Computed values

1. CdTe (F-43m), Al on Cd's site at the Cd core of the Frank partial of interstitial type, Burgers vector 1/3⟨111⟩, line along ⟨110⟩, fault plane (111), lowest core structure found, one defect per 18.5 Å of line: DFT-r2SCAN dNN(Al) at the dislocation core, q = +1 2.60 Å, Löwdin atomic charge of Al at the dislocation core (defect charge state +1) 0.22 e, separation between the most favourable binding site and the centre of the dislocation core in charge state +1 4.4 Å, excess Voronoi volume of its most stable site in the clean dislocation core, for charge state +1 -6.7 %
2. silicon carbide (F-43m), aluminum on the silicon sublattice at the Si-core 90° Shockley partial dislocation, Burgers vector 1/6⟨112⟩, line along ⟨110⟩, glide plane (111), core structure: glide set, with the double-period reconstruction, one defect per 12.3 Å of line: DFT-r2SCAN dNN(Al) at the dislocation core, q = +1 1.90 Å, Löwdin atomic charge of Al at the dislocation core (defect charge state +1) 0.84 e, separation between the most favourable binding site and the centre of the dislocation core in charge state +1 0.8 Å, excess Voronoi volume of its most stable site in the clean dislocation core, for charge state +1 11.7 %